Calculated properties

Fe2O5As [P2/c, No. 13]
functional: r2SCAN+U
atomic volume: 12.1 A^3/atom

WCrN2 [P-3m1, No. 164]
functional: r²SCAN
crystal density: 11.61 g/cm3
energy above the convex hull of competing phases: 141 meV/atom
atomization energy per atom: 5.79 eV atom⁻¹
N(EF): 0.28 per eV per atom

Ag2LiF6 [Pc, No. 7]
functional: r²SCAN
remark: the magnetic order is undecided
maximum magnetic moment on an individual atom: 0.83 Bohr magnetons
magnetisation μ0M: 0.00 T

CrCoF7 [P1, No. 1]
functional: derived from the RPA on the spins' coupling (on r2SCAN+U's orbitals)
RPA energy of the ferromagnetic state relative to the most stable antiparallel order: 47 meV per magnetic atom

Mn3CuO4 [Cmmm, No. 65]
functional: r2SCAN+U
enthalpy of formation: -1.66 eV atom⁻¹

ordered Hg0.5Zn0.5O [R-3m, No. 166]
functional: HSE
computed direct gap Eg^dir: 2.32 eV

BiFe [P-1, No. 2]
functional: the learned potential PET-OMATPES, at its own relaxed structure and not DFT's
V0 (MLIP-relaxed structure): 24.23 A^3/atom
MLIP formation energy (MLIP-relaxed structures): 0.040 eV atom⁻¹
ΔE_MLIP vs. competing phases (all phases MLIP-relaxed): 40 meV/atom

ScGe3N5 [P21/m, No. 11]
functional: r²SCAN
atomic volume: 12.7 A^3/atom

MnCoAl2 [Fm-3m], no spin
functional: r²SCAN
atomic volume: 11.7 A^3/atom

ordered Zr0.5Ti0.5O2 [P-1, No. 2]
functional: r2SCAN+U
magnetic moment per atom: 0.00 Bohr magnetons per atom

ClF3 [P21/c]
functional: r²SCAN
crystal density: 2.52 g/cm3
atomization energy per atom: 1.65 eV atom⁻¹
experiment: ClF3 (solid, Pnma): density = 2.53 g/cm³ (153 K)

Sc2Pd5Bi3 [C2/m]
functional: r2SCAN+rVV10
enthalpy of formation: -0.62 eV atom⁻¹

VRhS4 [P2/c, No. 13]
functional: r2SCAN+rVV10
magnetic moment per atom: 0.00 Bohr magnetons per atom

BiTi2O6 [P-31m]
functional: r2SCAN+rVV10
crystal density: 6.28 g/cm3
energy above the convex hull of competing phases: 28 meV/atom
atomization energy per atom: 5.91 eV atom⁻¹

zinc oxide (ZnO) [P42/mcm, No. 132]
functional: r²SCAN
magnetic moment per atom: 0.00 Bohr magnetons per atom
experiment: ZnO (P63mc): saturation moment per atom = 0.0045 μB (298 K, defect-induced, 480 nm sputtered oxygen-tuned film; thicker films diamagnetic, SQUID magnetometry)

RuNd2LiO6 [P21/c, No. 14], (011) slab
functional: r²SCAN
γ_surf: 1.11 J m-2